Task: estimate the RPBE//rev-vdW-DF2 result for RuH(PF₂)(PF₃)(a) → Ru(PF₂)(PF₃)(a) + H(a) on the Ru(0001) facet (remark: this method puts whole depositions too far uphill).
Answer: reaction energy for separately adsorbed reactants and products 0.02 eV

Task: estimate the transition-state theory on rev-vdW-DF2//r2SCAN+rVV10 (no better than guessing on published processes) result for the initial uptake of MoCl5 after the inhibitor bis(dimethylamino)dimethylsilane (100 Pa; a full layer wherever it stays) on bare Ru(0001) versus amorphous SiO2 with 4.1 OH per nm² (precursor at 10 Pa) (remark: this method missed its lab check on sticking probabilities; first steps on ideal surfaces, not a film's selectivity; one patch of a glass that a learned potential made; the slab has a lower form; this approach missed its lab check on selectivity; uptake on Ru(0001) is rough).
Answer: log10 uptake rate on Ru(0001) minus log10 uptake rate on SiO₂ at 250 °C 9.2

Task: estimate the harmonic transition-state theory on optB88-vdW//rev-vdW-DF2 result for the step with initial state cyclo[CCCHCHCHCH]* and final state CHCHCHCHCC* on Mo (111) (remark: the same calculation in rev-vdW-DF2 missed its lab check on barriers).
Answer: 200 °C forward rate constant, log10(k/s⁻¹) 5.9, 300 °C forward rate constant, log10(k/s⁻¹) 7.1, 400 °C forward rate constant, log10(k/s⁻¹) 8.0 and log10 kr (s⁻¹) for the reverse reaction at 300 °C 4.7

Task: estimate the DFT-r2SCAN result for N on O's site in amorphous In-Zn oxide (In:Zn = 2:1) (at an O site originally bonded to Zn at 1.90 Å, In at 2.05 Å, In at 2.08 Å) (remark: a learned potential made the glass; not checked against measurements, and a related check on crystals missed; one site in one model; includes a lasting rearrangement of the glass).
Answer: ε(1+/1-) − Ev 0.64 eV

Q: What does DFT-HSE06 give for a substitutional Li impurity at the Zn site next to a substitutional W impurity at the In site in IGZO [P2/m] (ordered cation sublattice, most stable configuration taken separately for each charge state) (remark: the supercell may bias an open shell's anisotropy; not checked against measurements)?
A: The formation energy sensitivity to equibiaxial tensile strain in the (001) plane for the defect with charge 0, ∂E_form/∂ε is 45 meV/% and the dE_f/dε (uniaxial stress ∥ [100], tensile ε > 0, q = 0) is -4 meV/%.

Task: estimate the LAK + Landauer transport result for Ru substituting for Al at the asymmetric 52.2° grain boundary (3 -4 0)/(2 -11 10) (Σ75) in CsCl-type RuAl (lowest arrangement found, 1.5 antisite atoms per nm²) (remark: the same calculation in r2SCAN missed its lab check on pure metals' clean boundaries; includes any change in the boundary's own structure; without spin, though a magnetic state lies lower).
Answer: ΔγGB (specific resistance change from the clean GB) 0.032 fΩ m²

Task: estimate the DD-PBE0 on HSE06 geometries result for a substitutional Fe impurity at the Hf site in monoclinic hafnium oxide (charge 0, spin 2, about C1 symmetry, nucleus: O with 1 Fe at 1.89 Å and 2 Hf at 2.08 to 2.09 Å, 1.89 Å from the atom with the most spin) (remark: the ground state is unsure).
Answer: a_iso(¹⁷O) -4.58 MHz, ¹⁷O dipolar hyperfine coupling T (A∥ = a_iso + 2T) 4.28 MHz, ¹⁷O CQ -6.34 MHz and spin density integrated over the atom's Voronoi cell -0.043 electrons

Task: estimate the PW6B95-D3(BJ)//ωB97X-D3(BJ) result for the gas-phase reaction Hf(CH3O)(MeCp)2(CH3) + cyclo[CH2SiH2CH2SiH2] → Hf(CH2SiH2CH2SiH2CH3)(CH3O)(MeCp)2 (second reactant: a molecular model of a carbosilane ring of two Si; surface modeled: a low-k organosilicate) (remark: not checked against measurements).
Answer: enthalpy of reaction at 298 K -108.1 kJ mol⁻¹

Task: estimate the DFT-HSE06 result for a substitutional As impurity at the Nb site in zeta-niobium pentoxide (Δμi = 0 for all elements, relative to the elemental phases) (remark: a hybrid suits this metal reservoir poorly; not checked against measurements).
Answer: formation energy with the Fermi level at midgap 6.57 eV, ground-state defect charge for EF − EV = Eg/2 0.00 e, E_f(q = +4, EF = E_VBM) 1.89 eV, E_f(q = 0, EF = E_VBM) 6.57 eV and E_f(q = -2, EF = E_VBM) 12.52 eV

Q: What does LAK on r2SCAN geometries give for an O atom (bonded to 3 In at 2.04 to 2.10 Å) in amorphous indium gallium zinc oxide with an atomic ratio of In:Ga:Zn = 2:1:1 (pristine, quenched model 4) (remark: such values missed their lab check; a learned potential made the glass)?
A: The NQCC C_Q for ¹⁷O is 3.95 MHz.

Task: estimate the DFT-r2SCAN result for ZrO₂, tetragonal, S.G. P42/nmc, 6.25% of cation sites occupied by Ce (Zr₃₀Ce₂O₆₄ SQS supercell, one configuration, matched to the polar phase's (111) plane at -2% biaxial strain, own lowest-energy orientation) (remark: not checked against measurements; the tetragonal cell is distorted, and is tetragonal only on average).
Answer: average ion-clamped dielectric constant ε∞ 4.98

Q: What does transition-state theory on r2SCAN-D4//PBE0-D3(BJ) give for the gas-phase reaction ZnMe(OEt) → ZnHMe + MeCHO (remark: not checked against measurements)?
A: The log10[k∞(200 °C)/s⁻¹] is -1.4, the log10[k∞(300 °C)/s⁻¹] is 1.2 and the log10[k∞(400 °C)/s⁻¹] is 3.1.